DFT results

crystal & system & method & remark & mean atomic charge of Pr from Bader analysis [e] & mean atomic charge of Hf from Bader analysis [e] & mean atomic charge of O from Bader analysis [e] \\
\hline
polar orthorhombic (Pca21) HfO₂ with Pr on 12.5% of the cation sites and compensating vacancies on 3.12% of the O sites & 0 GPa, Hf₂₈Pr₄O₆₂ quasirandom supercell, single configuration & r2SCAN+rVV10 & the polar phase is strongly distorted & 2.22 & 2.72 & -1.37 \\